Simulation summary

| Compound | Symmetry | Case | Theory | Result |
|---|---|---|---|---|
| Ba₂Hg₂O₃I₂ | P1̄ | - | LDA | volume per atom 25.3 Å3/atom |
| Ti₄FeSi₃ | I4/mcm | spin polarization neglected | r2SCAN | K0 170 GPa |
| LiFeAlH₆ | R3 | - | r2SCAN | formation energy from the elements -0.19 eV atom⁻¹ |
| monoclinic FeNbO4 | P2/c | - | r²SCAN+U | theoretical density 5.39 g/cm^3; energy relative to competing phases -18 meV/atom |